Computed values

Task: estimate the MACE-MPA-0 (machine-learned potential) result for PdSrF4 in I4/mcm.
Answer: volume 15.9 Å³/atom

Task: estimate the HSE06 result for a two-dimensional crystal of WSSe (remark: doubtful).
Answer: electron affinity 3.06 eV

Task: estimate the r2SCAN result for Pt4C in Pm-3m.
Answer: volume 14.2 Å³/atom

Task: estimate the WC result for Mo6TlSe8 in R-3.
Answer: density of states within about 0.4 eV of the Fermi level 0.490 states/eV per atom

Task: estimate the PET-OMat-S+D3(BJ) (machine-learned potential) result for ordered GaSe0.75S0.25 in P3m1.
Answer: elastic constant C44 8.72 GPa

Task: estimate the r2SCAN+D4 result for ordered Mg0.5Zn0.5Cu3 in P4/mmm.
Answer: density of states within about 0.2 eV of the Fermi level 0.282 states/eV per atom

Task: estimate the r2SCAN result for TiCrC2 in R-3m.
Answer: density of states within about 0.2 eV of the Fermi level 0.431 states/eV per atom and mean Fermi velocity 3.167 10⁵ m/s

Q: What does SevenNet-l3i5 (machine-learned potential) give for Sb2TaReO8 in I-4?
A: The volume is 13.0 Å³/atom.